{"formula": "TaZn5", "sg": "No. 65", "xc": "r²SCAN", "formation energy [eV per atom]": -0.02}
{"formula": "(112) Hg2In4Sn3 surface", "sg": "No. 139", "xc": "r²SCAN", "remark": "perhaps lowered by a distortion", "surface energy [J/m²]": 0.24}
{"formula": "(301) ZrCr2 surface", "sg": "No. 141", "xc": "r²SCAN", "surface energy [J/m²]": 2.09}
{"formula": "Pb2AlTaO6", "sg": "No. 225", "case": "temperature: 300", "xc": "Boltzmann equation in r2SCAN", "mean width of the phonons, as a share of their frequency, in r2SCAN at 300 K [%]": 11.2}